Simulation summary

- M-phase (P21/c) Hf<sub>0.5</sub>Zr<sub>0.5</sub>O<sub>2</sub> (-101) film with 16 layers of metal ions and vacuum on both sides, clean surfaces, Hf and Zr occupying alternate lattice planes: r2SCAN+rVV10 (remark: this method missed its lab check) surface relaxation of the metal-layer spacing d_7,8 compared with the bulk crystal (first layer outermost, mean of both surfaces) 0.0 %, surface relaxation of the metal-layer spacing d_8,9 compared with the bulk crystal (first layer outermost, mean of both surfaces) 0.1 %